When V4Ru4Rh5 (I4/m) is calculated with DFT (r2SCAN), the plasma frequency is 3.39 eV, the root mean square (RMS) electron velocity on the Fermi surface is 2.69 ×10⁵ m/s, the ρ$_{0λ}$ product is 12.5 ×10⁻¹⁶ Ω m², the lowest Drude plasma frequency is 3.03 eV, the ω$_p$,max is 4.00 eV and the electrical resistivity times electron mean free path (ρ·λ) for transport along the best axis is 9.25 ×10⁻¹⁶ Ω m². When BaPd2Al9 (P6/mmm) is calculated with DFT (r2SCAN), the Ba 5d projected DOS at the Fermi level (states/eV per Ba atom) is 0.55, the Pd 4d projected DOS at the Fermi level (states/eV per Pd atom) is 0.17 and the Al 3p projected DOS at the Fermi level (states/eV per Al atom) is 0.19.